Simulation summary

Calculations on GaN(0001) with three Cl for every four top Ga atoms and adsorbed NH₃ (coverage 0.95 per nm², reacted: its N on 1 Ga, Cl came loose from the slab, and in the surface 4 Ga-Cl bonds opened and 1 Ga-Cl bond formed) with rev-vdW-DF2//r²SCAN+rVV10 (remark: not checked against measurements; the slab has an unscreened polarization field; other products may be lower) yield a reactive adsorption energy from the gas (negative if exothermic) of -1.22 eV.
With vdW-DF2, we obtain for H₂ adsorbed on W(110)-(2×1)-O with 0.5 ML O in threefold hollows (coverage 0.88 per nm², reacted: split into 2 × H (on W), 1 H-H bond opened) (remark: not checked against measurements; other products may be lower) a reactive adsorption energy from the gas (negative if exothermic) of -0.39 eV.
With rev-vdW-DF2//r²SCAN+rVV10, we obtain for Ti(NMe2)4 adsorbed on Si(100)-(2×1), with one F on each dimer atom (coverage 0.85 per nm², reacted: split into TiC6H18N3F (with F from the surface, unbound) and C2H6N (on Si), 1 Ti-N bond opened) (remark: not checked against measurements; other products may be lower) a reactive adsorption energy from the gas (negative if exothermic) of -1.60 eV.
With rev-vdW-DF2//r²SCAN+rVV10, we obtain for BCl3 adsorbed on α-cristobalite SiO2(101) with 2.4 OSiMe3 and 2.4 OH per nm² (coverage 0.61 per nm², reacted: split into BCH3Cl2 (with CH3 from the surface, unbound) and Cl (on Si), 1 B-Cl bond opened) (remark: not checked against measurements; one of several forms of this termination; other products may be lower) a reactive adsorption energy from the gas (negative if exothermic) of -0.90 eV.
With rev-vdW-DF2, we obtain for Hf(MeCp)2Me(OMe) adsorbed on bare Ru(0001) (coverage 0.63 per nm², reacted: split into HfC13H17O (on Ru) and CH3 (on Ru), 1 Hf-C bond opened) (remark: the same calculation in r2SCAN+rVV10 missed its lab check; other products may be lower) a reactive adsorption energy from the gas (negative if exothermic) of -2.33 eV.
With HSE06-D3//r²SCAN+rVV10, we obtain for SiMeCl3 adsorbed on amorphous Al2O3 with 7.2 OH per nm² (coverage 0.90 per nm², reacted: split into SiCH3Cl2 (on O) and Cl (unbound), 1 Si-Cl bond opened) (remark: not checked against measurements; one small patch, and a learned potential made the glass; the surface is metastable, as it has a lower form; other products may be lower) a reactive adsorption energy from the gas (negative if exothermic) of -2.00 eV.
Calculations on CF2 adsorbed on amorphous HfO2 with 6.7 F per nm² (coverage 0.84 per nm², reacted: split into CF (on Hf and O) and F (on Hf), 1 C-F bond opened) with r²SCAN+rVV10 (remark: not checked against measurements; one small patch, and a learned potential made the glass; the surface is metastable, as it has a lower form; other products may be lower) yield a reactive adsorption energy from the gas (negative if exothermic) of -1.95 eV.
Calculations on CO₂/wz-ZnO(101̄0), hydroxylated (terminal OH: 3.0 nm⁻², bridging OH: 3.0 nm⁻², H₂O: 3.0 nm⁻²) (coverage 0.75 per nm², reacted: CHO3 (with OH from the surface, on Zn)) with r²SCAN+rVV10 (remark: not checked against measurements; other products may be lower) yield a reactive adsorption energy from the gas (negative if exothermic) of -0.62 eV.
Calculations on adsorbed Co(CO)₃(NO) on clean CoSi₂(111) with a Si–Co–Si triple layer as the outermost layer (coverage 0.91 per nm², reacted: split into CoC2NO3 (on Co and Si) and CO (on Co), 1 Co-C bond opened) with vdW-DF2 (remark: not checked against measurements; other products may be lower) yield a reactive adsorption energy from the gas (negative if exothermic) of -1.07 eV.
With RPBE-D3//r²SCAN+rVV10, we obtain for CH2 adsorbed on Si0.5Ge0.5(100)-(2×1), with one H on each dimer atom (coverage 0.82 per nm², reacted: CH3 (with H from the surface, on Si)) (remark: not checked against measurements; one random arrangement of the alloy; other products may be lower) a reactive adsorption energy from the gas (negative if exothermic) of -4.78 eV.
With r²SCAN+rVV10, we obtain for adsorbed CF₂ on a bare β-Ga₂O₃ (010) surface (coverage 0.73 per nm², reacted: split into CF (on Ga and O) and F (on Ga), 1 C-F bond opened) (remark: not checked against measurements; the surface is metastable, as it has a lower form; other products may be lower) a reactive adsorption energy from the gas (negative if exothermic) of -4.51 eV.
With vdW-DF2, we obtain for H2O adsorbed on bare TiN(111), ending in Ti (coverage 1.08 per nm², reacted: split into OH (on Ti) and H (on Ti), 1 O-H bond opened) (remark: the same calculation in r2SCAN+rVV10 missed its lab check; other products may be lower) a reactive adsorption energy from the gas (negative if exothermic) of -4.05 eV.
With ωB97M-V//r²SCAN+rVV10, we obtain for Ta(NMe2)5 adsorbed on β-Si3N4(0001) with 6.0 OH and 6.0 NH per nm² (coverage 0.67 per nm², reacted: TaC10H31N5 (with H from the surface, unbound)) (remark: not checked against measurements; the surface is metastable, as it has a lower form; other products may be lower) a reactive adsorption energy from the gas (negative if exothermic) of -1.31 eV.
With HSE06-D3//r²SCAN+rVV10, we obtain for AlMe2Cl adsorbed on bare amorphous InGaZnO4 (coverage 0.86 per nm², reacted: split into AlCH3Cl (on O) and CH3 (on O), 1 Al-C bond opened) (remark: not checked against measurements; one small patch, and a learned potential made the glass; counts from the monomer, though the vapour can be largely dimers; other products may be lower) a reactive adsorption energy from the gas (negative if exothermic) of -3.85 eV.
With rev-vdW-DF2, we obtain for N2O adsorbed on bare Ti(0001) (coverage 0.84 per nm², reacted: split into N2 (on Ti) and O (on Ti), 1 N-O bond opened) (remark: the same calculation in r2SCAN+rVV10 missed its lab check; the program warned about an electronic state; other products may be lower) a reactive adsorption energy from the gas (negative if exothermic) of -10.22 eV.
With RPBE-D3//r²SCAN+rVV10, we obtain for atomic H on the Cl-terminated Ge(111) surface, with every outermost Ge atom capped by one Cl (coverage 0.80 per nm², reacted: HCl (with Cl from the surface, unbound)) (remark: not checked against measurements; other products may be lower) a reactive adsorption energy from the gas (negative if exothermic) of -1.34 eV.